{"compound": "triclinic C18H13ClN2O", "space_group": "P-1", "method": "r2SCAN+rVV10", "electrons per atom (filled shells, C 2p)": 2.7, "band centre from the valence band top (filled shells, C 2p) [eV]": -5.40, "electrons per atom (filled shells, H 1s)": 0.6, "band centre from the valence band top (filled shells, H 1s) [eV]": -6.55, "electrons per atom (filled shells, O 2p)": 3.8, "band centre from the valence band top (filled shells, O 2p) [eV]": -6.15}
{"compound": "triclinic RbSn2MoF8", "space_group": "P-1", "method": "r2SCAN+U", "magnetic moment [μB per atom]": 0.00}
{"compound": "triclinic GaAtBr", "space_group": "P1", "method": "r2SCAN+rVV10", "electrons per atom (filled shells, Ga 4s)": 1.1, "band centre from the valence band top (filled shells, Ga 4s) [eV]": -6.09, "electrons per atom (filled shells, Ga 4p)": 1.7, "electrons per atom (filled shells, At 6p)": 5.1, "band centre from the valence band top (filled shells, At 6p) [eV]": -1.50, "electrons per atom (filled shells, Br 4p)": 5.3}
{"compound": "Magnéli phase V9O17", "method": "r2SCAN+U shifted to the HSE06 gap", "refractive index at 589 nm (at 31° from c)": 2.06, "refractive index at 589 nm (nearly perpendicular to the ac plane)": 2.73, "refractive index at 589 nm (at 30° from a)": 2.85}
{"compound": "YPd7Sn2", "space_group": "I4/mmm", "method": "r2SCAN", "states at the Fermi level [per eV per atom]": 0.33}
{"compound": "rhombohedral YCmO4", "space_group": "R-3m", "method": "r2SCAN", "sizes of spin moments (with spin-orbit coupling, Cm) [μB]": 5.15, "sizes of spin moments (with spin-orbit coupling, O) [μB]": 0.21, "net spin moment (with spin-orbit coupling) [μB per formula unit]": 4.85}
{"compound": "trigonal Ba3Zn2In2Ge4", "space_group": "P-3m1", "method": "r2SCAN", "states at the Fermi level [per eV per atom]": 0.077}
{"compound": "rhombohedral Ca3NiPd8", "space_group": "R-3m", "method": "r2SCAN", "nearest neighbours (Ni–Pd) [Å]": 2.56, "nearest neighbours (Pd–Pd) [Å]": 2.68, "nearest neighbours (Ca–Pd) [Å]": 3.01}